We ran harmonic transition-state theory on optB88-vdW//rev-vdW-DF2 on the reaction Ir(EtCp)(chd)* + O* → Ir(EtCp)* + cyclo[CH(O)CHCH2CH2CHCH]* on Ir(100) (chd: 1,3-cyclohexadiene) (remark: the same calculation in rev-vdW-DF2 missed its lab check on barriers; the path may rise further; only an estimate, as no saddle converged) and found that its log₁₀(k_−1/s⁻¹), reverse step, per site with θ = 1 for each reacting adsorbate, T = 300 °C is -32.4.

We ran DFT (r2SCAN) on Mn at the Ti position in antiferrodistortive strontium titanium trioxide (net spin 3 μB at charge 0 and 4 μB at charge -1) (remark: depends on the cell's size; may include a distortion of the host itself; such energies were too low in their lab check) and found that its vertical defect-to-conduction-band transition energy, initial charge -1 is 1.35 eV and its vertical PL energy, valence band hole captured by the defect at q = -1 is 0.95 eV.

We ran rev-vdW-DF2 on an ordered monolayer of the thiol C11H24S (R-SH → RS* + ½ H2, R = undecyl) on pristine RuAl(110) (3.99 molecules per nm², 1 per cell) (remark: this kind of calculation missed its lab check; r2SCAN+rVV10's magnetism here may be an artefact; such tilts were far too large) and found that its tilt angle of the tails relative to the surface normal is 45 degrees.

We ran G0W0@ωB97X-D3(BJ)//ωB97X-D3(BJ) on gaseous GeCl3(Me-amd) (name: trichloro(N,N'-dimethylacetamidinato)germane) and found that its E_B of occupied level 19 (numbered from the HOMO, degenerate levels grouped) is 19.0 eV.

We ran DFT (r2SCAN) on one oxygen atom introduced into the amorphous Hf41Si11N48 structure (in one cell, at the most stable site, with nearby atoms Hf 2.04, Hf 2.04, Hf 2.22 Å away) (remark: a learned potential made the glass) and found that its lowest of the three normal-mode frequencies of oxygen in a rigid host is 242 cm^-1, its ν_2 of O (fixed host, ν_1 ≤ ν_2 ≤ ν_3) is 403 cm^-1 and its frequency of the highest of three localized O vibrations with the host held fixed is 630 cm^-1.

When one impact of a neutral 5 eV H atom on clean m-HfO2(-111) (incident along the normal, on a line that passes 0.80 Å from O 1.2 Å below the top and 1.59 Å from Hf 1.2 Å below the top, slab at 0 K) is calculated with r2SCAN molecular dynamics (remark: the total energy wasn't well conserved; one trajectory, not a mean), the max. recoil energy (target O atoms) is 0.30 eV and the max. recoil energy (target Hf atoms) is 0.09 eV.

We ran r2SCAN+rVV10 with HSE06 band edges on Ni at an interstitial site in ordered AlSb0.75As0.25 (P-43m) (an ordered alloy, with the pure elements as reservoirs) (remark: a lower state may be missing; not checked against measurements) and found that its formation energy with the Fermi level at midgap is 1.19 eV and its energetically most favorable charge state, Fermi level halfway between VBM and CBM is 0.00 e.

We ran r2SCAN ΔSCF on r2SCAN+rVV10 geometries on a surface Co atom (bonded to 7 Si, and to Ta of the adsorbate; 0.4 Å below the adsorbate-free surface's top heavy atom) beside intact adsorbed TaF5 on adsorbate-free CoSi2(111) cut to expose an intact Si-Co-Si sandwich layer (coverage 0.91 per nm²) (remark: its lab check passed, but had no case like this; partly dissociated, with a bond stretched by over 18%) and found that its Co 2p3/2 binding energy shift relative to the substrate peak is 0.39 eV, its Co 2p3/2 CLS in the initial-state approximation, relative to the substrate peak is 0.44 eV and its screening component of the substrate-referenced cobalt 2p3/2 binding-energy shift is -0.05 eV.

When substitutional Au adjacent to substitutional C in elemental silicon (in its lowest form at each charge) is calculated with hybrid DFT (HSE06) (remark: the spin is unsure), the charge-state -1 relaxation volume, Fermi level pinned to the valence band edge is -21.7 Å³, the relaxation volume (charge state -1, electron reservoir at the CBM) is -18.9 Å³, the change in formation energy per unit tensile biaxial strain in the (001) plane for charge state -1 with the Fermi level at the valence band maximum is 167 meV/%, the lowest slope of formation energy vs. tensile strain among defect orientations, uniaxial stress along [110], charge -1, Fermi level at the valence band maximum is 36 meV/% and the max ∂E_form/∂ε for [110] uniaxial stress, tension positive, maximum taken over orientations, charge state q = -1, ε_F = VBM is 120 meV/%.

When an O atom (bonded to 2 In and 1 Ga; 3.18 Å from the defect) at an O vacancy holding one H (charge +1; as H on metal; the missing O was bonded to 1 In and 2 Ga; nearest metals Ga at 2.0 Å, In at 2.1 Å, Ga at 3.0 Å, Ga at 3.1 Å and Ga at 3.6 Å) in amorphous InGaO_x (In/Ga = 1/5) is calculated with HSE06 on r2SCAN geometries (remark: such values missed their lab check; a learned potential made the glass), the ¹⁷O QCC (C_Q) is -3.89 MHz.

We ran LAK on r2SCAN geometries on a Zn atom (neighbours O at 1.95, 1.99 and 2.07 Å; H at 1.62 Å; nearest metal Zn at 2.74 Å; 1.62 Å from the defect) at an O vacancy with one H 3.2 Å away (charge -1; as H on metal; the missing O was bonded to 4 Zn; the metals nearest to the vacant site are Zn at 1.5 Å, Zn at 1.6 Å, Zn at 2.0 Å, Zn at 2.7 Å and Zn at 3.2 Å) in amorphous InZnO_x (In/Zn = 1/3) (remark: such values missed their lab check; a learned potential made the glass; it may ionize in a larger cell; metals trap two of the electrons, and in HSE06 such forms are almost never as stable as charge +1; the sign means little, as η is near 1) and found that its ⁶⁷Zn NQCC (C_Q) is 11.9 MHz and its quadrupole asymmetry parameter η is 0.95.

When the band of the antisymmetric deformation of SiH3 bonded to O (mixed with the O-Si stretch of SiH3 bonded to O; 2 modes per cell) at the reacting site after the step O-H* + SiH3(NSi2H6) → O-SiH3* + disilazane on hydroxylated α-Al2O3(0001) surface with 15.3 bridging OH groups per nm² (1.4 nm² cell) is calculated with r2SCAN+rVV10 (remark: the product may have lower forms), the relative weight of the specified vibration in the band is 76 %.

We ran DFT (r2SCAN) on the AsGaIn≡As• defect near the interface of Al2O3 on As-ended In0.5Ga0.5As(001) (1.3 Å into the In0.5Ga0.5As from interface 1, the upper As-terminated (001) face of In0.5Ga0.5As against Al2O3, total charge -1, reaction: As-H + H in a bond of the channel → bare As + H2) (remark: one path at one site in one model; an end point may not be fully relaxed; may include a change elsewhere in the stack; the path dips below its start; the reactants have a lower arrangement; the products have a lower arrangement; not checked against measurements) and found that its energy change of the reaction (products minus reactants) is 0.07 eV.

We ran hybrid DFT (HSE06) on As at the P position adjacent to a P vacancy defect in indium monophosphide (in the lowest form on its migration path) (remark: a rival form or path lies close; the same calculation in r2SCAN missed its lab check) and found that its lowest principal value of the elastic dipole tensor for q = -1, E_F = E_VBM (positive = expansive) is -12.4 eV, its intermediate principal value of the elastic dipole tensor (positive = expansive) for charge state -1, Fermi level at the VBM is -12.4 eV and its highest principal component of the elastic dipole tensor, P_max (charge state -1, Fermi level at the valence band maximum, positive for expansion of the host) is -0.7 eV.

When HCOOH* → HCO* + OH* on Rh(111) precovered with 9.9 F atoms/nm² (1.01 nm² cell) is calculated with RPBE//rev-vdW-DF2 (remark: not checked against measurements), the energy change of the surface reaction, each species adsorbed on its own is 1.60 eV.

When an ordered alloy with Si on 1 of 16 Mo sites in Mo (Im-3m) (neutral Mo15Si cell of symmetry Pm-3m, in tension along [100], other stresses relaxed) is calculated with DFT (r2SCAN), the ΔV/V_0 at 1% tensile strain is 0.5 %, the ΔV/V_0 at 2.5% tensile strain is 1.1 %, the ΔV/V_0 at 5% tensile strain is 2.2 %, the ΔV/V_0 at 7.5% tensile strain is 3.1 %, the ΔV/V_0 at 10% tensile strain is 4.0 % and the ΔV/V_0 at 12.5% tensile strain is 4.5 %.

We ran HISS + transition-state theory with r2SCAN prefactors on H at an interstitial site in amorphous In-W oxide (In:W = 14:1 at. ratio) (156-atom sample no. 4) (remark: a learned potential made the glass; the activation energy is too high, to judge by measurements on In-Ga-Zn oxides) and found that its log₁₀ D_q (cm² s⁻¹), q = +1, at 100 °C is -16.6, its log₁₀ D_q (cm² s⁻¹), q = +1, at 200 °C is -13.6, its log₁₀ D_q (cm² s⁻¹), q = +1, at 300 °C is -11.6 and its log₁₀ D_q (cm² s⁻¹), q = +1, at 400 °C is -10.3.

When the reaction HCOOH* → HCO* + OH* on Ru(0001) precovered with 1.9 (MeCp) per nm² (1.59 nm² cell) is calculated with RPBE//rev-vdW-DF2 (remark: any barrier to entering the layer is left out), the E_TS relative to the gas-phase reactant is 0.49 eV.

We ran r2SCAN+rVV10 on the reaction O-AlBr2* + H2O → O-AlBr(OH)* + HBr (co-reactant's ligand exchange; following O-H* + AlBr3 → O-AlBr2* + HBr; the grafted Al is bonded to one O and one OH of the surface) on low-cristobalite SiO2(101) carrying 4.9 single (Q³) SiOH groups per 100 Å² (1.63 nm² cell) and found that its d(Al–O) of the new bond in the product is 1.69 Å.

We ran LC-ωPBE-D3(BJ)/SMD//B3LYP-D4 on the aqueous cleavage of the Si-O bond of Si(OSiH3)2(SiH3)-OSiH3 (a cluster model of silicon's native oxide) by H3PO4 (3 further explicit waters, etchant at 1 mol/L, associative path) (remark: this method missed its lab check; in ωB97M-V/SMD it lies below a neighboring minimum, so is no barrier from that side) and found that its Gibbs free energy of TS2 (Si–O bond cleavage with H transfer) relative to the separated reactants at 25 °C is 64.9 kJ/mol.

When a C atom (in CH3; bonded to 3 H, and to Pt of the surface) of the adsorbed product of the step OMe* → O* + CH3* (earlier: OMe is adsorbed alone) on bare Pt(111) slab (coverage 0.94 per nm²) is calculated with PBEsol ΔSCF on r2SCAN+rVV10 geometries (remark: not checked against measurements; the program warned about the relaxation's electronic state; the product may have lower forms), the core-level C 1s binding-energy shift (relative to C bonded to 3 H and O in gaseous MeOH, after adding the adsorbate-free surface's work function) is -3.59 eV.

We ran rev-vdW-DF2 on an ordered monolayer of the phosphonic acid C4H11O3P (R-PO(OH)2 → RPO3H* + ½ H2, R = butyl) on pristine TiC(100) (4.29 molecules per nm², 2 per cell) (remark: this kind of calculation missed its lab check; such tilts were far too large) and found that its average tilt of the tails away from the perpendicular to the surface is 40.5 degrees.

We ran DFT (PBEsol) on trinickel aluminide (Pm-3m) (L12 structure, in tension along [100], other stresses relaxed) (remark: past the first instability in PBEsol) and found that its magnetic moment per 4-atom cell at 12.5% tensile strain is 0.33 μB, its magnetic moment per 4-atom cell at 15% tensile strain is 0.20 μB, its magnetic moment per 4-atom cell at 17.5% tensile strain is 0.00 μB, its magnetic moment per 4-atom cell at 20% tensile strain is 0.00 μB, its magnetic moment per 4-atom cell at 22.5% tensile strain is 0.21 μB and its magnetic moment per 4-atom cell at 25% tensile strain is 0.26 μB.

When the gas-phase reaction MoH2Cp2 + Si(CH3)(OSiH3)3 → MoH2(CH3)Cp + Si(OSiH3)3(cyclo[CHCHCHCHCH]) (second reactant: a molecular model of a methyl; surface modeled: a low-k organosilicate) is calculated with transition-state theory with Eckart tunneling on ωB97M-V//ωB97X-D3(BJ) (remark: not checked against measurements), the log10 of the high-pressure-limit rate constant (cm³ molecule⁻¹ s⁻¹) at 100 °C is -63.2, the log10 of the high-pressure-limit rate constant (cm³ molecule⁻¹ s⁻¹) at 200 °C is -53.3, the log10 of the high-pressure-limit rate constant (cm³ molecule⁻¹ s⁻¹) at 300 °C is -46.9 and the log10 of the high-pressure-limit rate constant (cm³ molecule⁻¹ s⁻¹) at 400 °C is -42.3.